Calculated properties

Within r²SCAN+rVV10, zinc blende GaN co-doped with 4.17% Sr and 4.17% Ge on the cation sites (stress-free, one quasi-random Ga44Sr2Ge2N48 cell) (remark: not checked against measurements) is found to have a cell length a of 4.529 Å.
(Mg, Si) co-doped layered hexagonal AlN with 8.33% Mg and 8.33% Si on the cation sites, layers held flat (clamped to the wurtzite phase's (0001) plane at 0% biaxial strain, one quasi-random Al40Mg4Si4N48 cell) was studied in PBEsol (remark: not checked against measurements), where its cell length a equals 3.119 Å and its c lattice parameter equals 4.406 Å.
wurtzite-type ZnS with cadmium substituted on 8.33% of the cation sites (stress-free, one quasi-random Zn44Cd4S48 cell) was studied in r²SCAN+rVV10 (remark: not checked against measurements), where its cell length a equals 3.819 Å and its c lattice parameter equals 6.267 Å.
Within r2SCAN, polar orthorhombic HfO₂ (space group Pca2_1) with 12.5% of the cations replaced by Al and 6.25% by Mo (stress-free, one quasi-random Hf26Al4Mo2O64 cell) (remark: not checked against measurements) is found to have a cell length a of 5.295 Å, a lattice constant b of 4.981 Å and a c lattice parameter of 5.028 Å.
rock-salt AlN co-doped with 16.7 at.% Ga and 16.7 at.% Lu (cation basis) (stress-free, one quasi-random Al32Ga8Lu8N48 cell) was studied in r²SCAN+rVV10 (remark: not checked against measurements), where its cell length a equals 4.215 Å.
(Mg, Ge) co-doped layered hexagonal AlN with 4.17% Mg and 4.17% Ge on the cation sites, layers held flat (stress-free, one quasi-random Al44Mg2Ge2N48 cell) was studied in LDA (remark: not checked against measurements), where its cell length a equals 3.285 Å and its c lattice parameter equals 4.126 Å.
layered hexagonal (held flat) AlN with Mg on 25% of the cation sites and Zr on 25% of the cation sites, with the dopants confined to every second basal plane (stress-free, Al24Mg12Zr12N48 cell) was studied in PBEsol (remark: not checked against measurements), where its cell length a equals 3.503 Å and its c lattice parameter equals 4.375 Å.
Within LDA, perovskite SrZrO₃ with Sr partly replaced by 1 Bi and 1 K in 8 formula units (lowest arrangement found, stress-free, space group Pm, pseudocubic axes a ≤ b ≤ c) (remark: not checked against measurements; functionals give different space groups) is found to have an a-axis length of 4.044 Å, a lattice parameter b of 4.055 Å, a unit cell parameter c of 4.064 Å, a V/f.u. of 66.64 Å^3, a mean bridging-anion bond angle between neighbouring octahedra of 154.0 ° and a max. cell-angle deviation from 90° of 0.7 °.
zinc blende ZnO doped with In on 12.5% of cation sites, charge-compensated by cation vacancies on 6.25% of cation sites (stress-free, one quasi-random Zn39In6O48 cell) was studied in PBEsol (remark: not checked against measurements), where its cell length a equals 4.571 Å.
Within r²SCAN+rVV10, the 8-formula-unit perovskite BaZrO₃ cell containing 1 Mg and 1 W in place of Zr atoms (lowest arrangement found, stress-free, space group C2/m, pseudocubic axes a ≤ b ≤ c) (remark: not checked against measurements; its symmetry isn't settled) is found to have an a-axis length of 4.155 Å, a lattice parameter b of 4.155 Å, a unit cell parameter c of 4.184 Å, a V/f.u. of 72.22 Å^3 and a mean bridging-anion bond angle between neighbouring octahedra of 179.0 °.
Within r2SCAN, polar orthorhombic (Pca21) ZrO2 with La on 12.5% of the cation sites and Mo on 6.25% of the cation sites (stress-free, one quasi-random Zr26La4Mo2O64 cell) (remark: not checked against measurements) is found to have a cell length a of 5.383 Å, a lattice constant b of 5.157 Å and a c lattice parameter of 5.174 Å.
the 8-formula-unit perovskite BaZrO₃ cell containing 2 N in place of O and 1 vacant O site (lowest arrangement found, stress-free, space group P1, pseudocubic axes a ≤ b ≤ c) was studied in LDA (remark: not checked against measurements), where its a-axis length equals 4.143 Å, its lattice parameter b equals 4.152 Å, its unit cell parameter c equals 4.165 Å, its V/f.u. equals 71.65 Å^3, its mean bridging-anion bond angle between neighbouring octahedra equals 170.3 ° and its max. cell-angle deviation from 90° equals 0.1 °.
(Sc, Li) co-doped anatase TiO₂ (1 Sc_Ti + 1 Li_i in 16 f.u.) (lowest arrangement found, stress-free, space group Pmm2, the ideal anatase cell's axes a ≤ b) was studied in r²SCAN+rVV10 (remark: not checked against measurements), where its a-axis length equals 3.799 Å, its lattice parameter b equals 3.813 Å, its unit cell parameter c equals 9.507 Å and its V/f.u. equals 34.43 Å^3.
Within PBEsol, polar orthorhombic (Pca21) ZrO2 with Mg on 6.25% of the cation sites and Mo on 6.25% of the cation sites (stress-free, one quasi-random Zr28Mg2Mo2O64 cell) (remark: not checked against measurements) is found to have a cell length a of 5.249 Å, a lattice constant b of 5.027 Å and a c lattice parameter of 5.059 Å.
Within LDA, zinc blende GaN with Ca on 16.7% of the cation sites and Nb on 8.33% of the cation sites (stress-free, one quasi-random Ga36Ca8Nb4N48 cell) (remark: not checked against measurements) is found to have a cell length a of 4.599 Å.
rock salt Zn0.67Mg0.33O with Ge on 4.17% of the cation sites and compensating vacancies on 4.17% of the cation sites (stress-free, one quasi-random Zn28Mg16Ge2O48 cell) was studied in PBEsol (remark: not checked against measurements), where its cell length a equals 4.243 Å.
(Sr, Si) co-doped layered hexagonal GaN with 4.17% Sr and 4.17% Si on the cation sites, layers held flat (stress-free, one quasi-random Ga44Sr2Si2N48 cell) was studied in PBEsol (remark: not checked against measurements), where its cell length a equals 3.340 Å and its c lattice parameter equals 4.704 Å.
(Ca, Nb) co-doped layered hexagonal GaN with 8.33% Ca and 4.17% Nb on the cation sites, layers held flat (stress-free, one quasi-random Ga42Ca4Nb2N48 cell) was studied in r²SCAN+rVV10 (remark: not checked against measurements), where its cell length a equals 3.375 Å and its c lattice parameter equals 4.680 Å.
Within PBEsol, zinc blende Al₀.₇₅Sc₀.₂₅N co-doped with 8.33% Ca and 8.33% Zr on the cation sites (stress-free, one quasi-random Al28Sc12Zr4Ca4N48 cell) (remark: not checked against measurements) is found to have a cell length a of 4.610 Å.
rock-salt ZnO co-doped with 8.33 at.% Na and 8.33 at.% Y (cation basis) (stress-free, one quasi-random Zn40Na4Y4O48 cell) was studied in PBEsol (remark: not checked against measurements), where its cell length a equals 4.343 Å.
Within r²SCAN+rVV10, (Be, Sn) co-doped layered hexagonal GaN with 12.5% Be and 12.5% Sn on the cation sites, layers held flat (stress-free, one quasi-random Ga36Be6Sn6N48 cell) (remark: not checked against measurements) is found to have a cell length a of 3.280 Å and a c lattice parameter of 4.838 Å.
zinc blende GaN co-doped with 8.33% Be and 8.33% Si on the cation sites (stress-free, one quasi-random Ga40Be4Si4N48 cell) was studied in PBEsol (remark: not checked against measurements), where its cell length a equals 4.428 Å.
Within LDA, cubic zinc-blende GaN with 8.33% of the cations substituted by Fe (stress-free, one quasi-random Ga44Fe4N48 cell) (remark: not checked against measurements; an electronic state is unsure) is found to have a cell length a of 4.455 Å.
zinc blende AlN with Mg on 37.5% of the cation sites and Mo on 12.5% of the cation sites (stress-free, one quasi-random Al24Mg18Mo6N48 cell) was studied in PBEsol (remark: not checked against measurements), where its cell length a equals 4.546 Å.